Computed values

C9H6N2S (P-1) was studied in r2SCAN+rVV10, where its volume equals 11.3 Å³/atom. Within r2SCAN+rVV10, C₁₈H₁₂Cl₄ (P2₁/c, #14) is found to have a volume of 11.2 Å³/atom.